Computed values

WCoAl5 (P4/mmm) by HISS → DOS near E_F (about ±0.2 eV) 0.480 states/eV per atom, elastic stiffness constant C11 92.88 GPa, elastic stiffness constant C12 237.9 GPa, elastic stiffness constant C13 120.2 GPa, elastic stiffness constant C33 263.9 GPa, elastic stiffness constant C44 87.21 GPa
VMnRu2 (P4/mmm) by AM05 → DOS near E_F (about ±0.2 eV) 0.649 states/eV per atom, average v_F 3.534 10⁵ m/s, near-E_F spin polarization 20.66 %, maximum site-projected spin moment 3.008 Bohr magnetons
fluorite-type PtAl2 (Fm-3m) by LAK → DOS near E_F (about ±0.2 eV) 0.378 states/eV per atom, average v_F 10.39 10⁵ m/s
tetragonal GaY2 (#139) by PBEsol+SOC → DOS near E_F (about ±0.2 eV) 0.881 states/eV per atom, average v_F 2.781 10⁵ m/s
IrCoAl2 (Fm-3m) by MS1 → DOS near E_F (about ±0.2 eV) 0.424 states/eV per atom, average v_F 3.029 10⁵ m/s
cubic AlCaF6 (#225), -0.75% uniaxial strain along [111] by PBEsol → DOS near E_F (about ±0.2 eV) 1.374 states/eV per atom, strain-induced change in total energy 0.050 meV/atom, longitudinal stress in uniaxial tension (+) or compression (−) -0.143 GPa
TiNb2Cr (P4/mmm), on the lattice of TiV2Cr by HSE06 → DOS near E_F (about ±0.2 eV) 0.715 states/eV per atom, average v_F 5.823 10⁵ m/s
trigonal Zn2Au2LuMg (#164), on the lattice of MgLaAu2Zn2 by revTPSS → DOS near E_F (about ±0.2 eV) 0.413 states/eV per atom
hexagonal titanium digermanide (#180) by PBEsol → DOS near E_F (about ±0.2 eV) 0.447 states/eV per atom
PdFeOTe (P4/nmm), -1% uniaxial strain along [110] by PBEsol+SOC → DOS near E_F (about ±0.2 eV) 0.792 states/eV per atom, maximum site-projected spin moment 2.802 Bohr magnetons, largest magnitude of the atomic orbital moment μ_L 0.076 Bohr magnetons
antiperovskite AlTi3C by WC → DOS near E_F (about ±0.2 eV) 0.603 states/eV per atom
rhombohedral LaSrSbS (#160), on the lattice of SrLaAsS by LDA (VWN) → DOS near E_F (about ±0.2 eV) 0.103 states/eV per atom
hexagonal TiTaCN (#187) by HSE06 → DOS near E_F (about ±0.2 eV) 0.230 states/eV per atom, near-E_F spin polarization -42.36 %, maximum site-projected spin moment 0.601 Bohr magnetons
Sc3GaO (Pm-3m) by HSE06 → DOS near E_F (about ±0.2 eV) 0.442 states/eV per atom
orthorhombic Rh5Nb (#65) by MS1 → DOS near E_F (about ±0.2 eV) 0.685 states/eV per atom
Mo2TaVC4 (R-3m), on the lattice of Ti2TaVC4 by r2SCAN+SOC → DOS near E_F (about ±0.2 eV) 0.517 states/eV per atom
orthorhombic Lu3GeSe2 (#71) by optB86b-vdW → DOS near E_F (about ±0.2 eV) 0.258 states/eV per atom
monoclinic MoHfS4 (#6) by optB88-vdW → DOS near E_F (about ±0.2 eV) 0.610 states/eV per atom
PtAuAgZn (P4mm) by r2SCAN → DOS near E_F (about ±0.2 eV) 0.254 states/eV per atom, average v_F 10.68 10⁵ m/s, intraband plasma frequency ω_p (isotropic average) 7.389 eV, ω_p (basal plane) 7.369 eV, Drude ħω_p (c-axis component) 7.428 eV, product of resistivity and electron mean free path, averaged over directions 10.51 10⁻¹⁶ Ω m²
B27 titanium monosilicide by SCAN → DOS near E_F (about ±0.2 eV) 0.274 states/eV per atom
L10 FeNi, -3% uniaxial strain along [100] by r2SCAN+SOC → DOS near E_F (about ±0.2 eV) 0.590 states/eV per atom, maximum site-projected spin moment 2.887 Bohr magnetons, largest magnitude of the atomic orbital moment μ_L 0.045 Bohr magnetons [lab value: unstrained Fe0.5Ni0.5 (alloy, Fm-3m): ordered moment = 2.54 μB (single crystal, for Fe, 300 K, disordered, neutron scattering)]
ZrCu2In (Fm-3m), at 8 GPa by PBEsol → DOS near E_F (about ±0.2 eV) 0.312 states/eV per atom, average v_F 7.139 10⁵ m/s, G_Hill 66.92 GPa, Young's modulus (Voigt–Reuss–Hill average) 177.3 GPa, elastic stiffness constant C11 221.3 GPa, elastic stiffness constant C12 142.1 GPa
rhombohedral MoW4Ta2 (#166), +0.8% uniaxial strain along [0001] by r2SCAN → DOS near E_F (about ±0.2 eV) 0.358 states/eV per atom, strain-induced change in total energy 0.748 meV/atom, longitudinal stress in uniaxial tension (+) or compression (−) 1.857 GPa
trigonal In3Ir2 (#164) by MS-PBEl → DOS near E_F (about ±0.2 eV) 0.588 states/eV per atom
hexagonal Al4MgSr (#191), on the lattice of SrMgGa4 by PBEsol+D3 → DOS near E_F (about ±0.2 eV) 0.453 states/eV per atom
trigonal Ni2TaLaGe2 (#164) by HSEsol+SOC → DOS near E_F (about ±0.2 eV) 0.490 states/eV per atom
LaPd2Al (Pmmn), on the lattice of SrPd2Al by r2SCAN (remark: doubtful) → DOS near E_F (about ±0.2 eV) 0.569 states/eV per atom
rhombohedral GaZn3Ni3 (#166) by PBEsol (remark: doubtful) → DOS near E_F (about ±0.2 eV) 0.342 states/eV per atom
tetragonal Ti2SnCGe2 (#119), on the lattice of SnSi2CGe2 by PBEsol → DOS near E_F (about ±0.2 eV) 0.457 states/eV per atom
tetragonal Pd2YCa (#123) by LDA → DOS near E_F (about ±0.2 eV) 0.501 states/eV per atom, average v_F 5.788 10⁵ m/s
tetragonal Cu2V3 (#139), at 3 GPa by HISS → DOS near E_F (about ±0.2 eV) 0.476 states/eV per atom
rhombohedral Pb2AsI (#166) by r2SCAN+rVV10+SOC → DOS near E_F (about ±0.2 eV) 0.069 states/eV per atom